First-principles data

compound, symmetry, system, theory, calculated energy gap [eV]
TlPbFCl₂, P2₁/m, -, hybrid DFT (HSE06), 4.1
W2RuPt3Ni2, Fmmm, -, DFT (PBEsol), 0.0
ordered CuIn₀.₅Al₀.₅O₂, C2/m, -, PBEsol+U, 1.6
ordered Pd₂In₀.₅Ga₀.₅Al₂, C2/m, at 3 GPa, HISS, 0.0